DFT results

r2SCAN meta-GGA predicts that interstitial O at an asymmetric Σ33 GB in bcc Mo, 33.6° (-2 -13 5)/(-3 -3 2) (site at rank 57 of 90 in descending stability according to a machine-learned interatomic potential, solute atoms per area 0.72 nm⁻²) (remark: not checked against measurements) has a segregation energy E_seg, referenced to the lowest-energy site in bulk Mo (negative means segregation is favorable) of -0.90 eV.